Q: What does DFT-r2SCAN give for Sr₂PdHfO₆ (P2₁/c) (for T = 300 K)?
A: The median mean free path of heat carriers is 20 nm, the median group velocity of heat-carrying phonons is 2.9 km s⁻¹ and the median relaxation time τ of the heat carriers is 6.0 ps.